Simulation summary

N at the Σ11 (113)[1-10] symmetric tilt grain boundary of fcc Ag, interstitial site of lowest energy, 1 impurity atom per 0.70 nm² by DFT-r2SCAN (remark: this method missed its lab check) -> segregation energy from interstitial solution in bulk silver (negative when the solute is bound) -0.36 eV